| formula | functional | second-order elastic constant C11 [GPa] | second-order elastic constant C12 [GPa] | second-order elastic constant C13 [GPa] | second-order elastic constant C33 [GPa] | second-order elastic constant C44 [GPa] |
|---|---|---|---|---|---|---|
| magnesiotaaffeite-2N'2S (Mg₃BeAl₈O₁₆) | r2SCAN meta-GGA | 375 | 136 | 98.1 | 421 | 103 |